| Formula | Symmetry | Functional | Result |
|---|---|---|---|
| trigonal SbTe | P$\bar{3}$m1, No. 164 | r²SCAN+rVV10 | crystal density 6.39 g cm⁻³; decomposition energy ΔE$_{d}$ (compound minus competing phases) 5 meV/atom; cohesion energy 2.76 eV per atom; DOS(E$_{F}$) 0.02 per eV per atom |
| SrLaAuSi3 | Fmmm | r2SCAN meta-GGA | atomic volume 23 A^3/atom |